At the r2SCAN meta-GGA level, a free-standing 0.42 nm thick (01-12) film of Pt2Al3 (space group P-3m1) (6 atomic layers) (remark: this method missed its lab check on elements' work functions) shows a work function Φ of 4.67 eV.
At the rev-vdW-DF2 level, adsorbed NH$_{3}$ on the (100) surface of iridium (1.19 nm² cell) shows a work function at an adsorbate density of 6.7 nm⁻² of 2.30 eV and an average Bader charge per adsorbate at a coverage of 6.7 nm⁻² of 0.04 e.